Calculated properties

Nb3WMo2(010) surface (Cm, No. 8), 9.6 Å film by PET-OMat-S (machine-learned potential) => γ_surf 2.96 J/m²